Simulation summary

Q: What does vdW-DF3-opt2 give for Y2SSeH2 (space group P-3m1)?
A: The volume is 15.6 Å3/atom.